DFT results

r²SCAN run on AuCrO2 (R-3m) finished: E_form = -1.59 eV/atom
r²SCAN run on CaHfN2 (Fd-3m) finished: E_form = -1.80 eV/atom
r²SCAN+rVV10 run on In13CmSe21 (P1) finished: E_form = -0.75 eV/atom
r²SCAN+rVV10 run on Ag2HgSnTe4 (P-42m) finished: E_form = -0.12 eV/atom
r²SCAN run on MgNi3In2 (P-3m1) finished: E_form = -0.17 eV/atom
r²SCAN+rVV10 run on RaB2O4 (Pnnm) finished: E_form = -2.90 eV/atom
r²SCAN run on tau-Hf2Co21B6 finished: E_form = -0.22 eV/atom
r²SCAN+rVV10 run on TiSiO4 (titanium orthosilicate) (Cmmm) finished: E_form = -3.10 eV/atom
r²SCAN+rVV10 run on La12GaSi5 (Immm) finished: E_form = -0.55 eV/atom
HSE06+D3 run on HfS2 (R-3m) finished: E_form = -1.76 eV/atom
r²SCAN run on Mn4BAs2 (I4/mcm) finished: E_form = -0.24 eV/atom
r²SCAN run on Mg2Pt13Ag5 (C2/m) finished: E_form = -0.26 eV/atom